Simulation summary

crystal & symmetry & theory & remark & mean atomic volume [Å³ per atom] \\
\hline
HfZrNi$_{3}$ & #36 & r2SCAN+rVV10 & - & 15 \\
SrCaRu$_{4}$Ga$_{10}$ & #12 & HISS & - & 18 \\
InGaAl4SbAs5 & Cm & PET-OMAD-S (machine-learned potential) & - & 25 \\
CrFe$_{2}$Ni$_{5}$ & #139 & DFT (PBEsol) & doubtful & 11 \\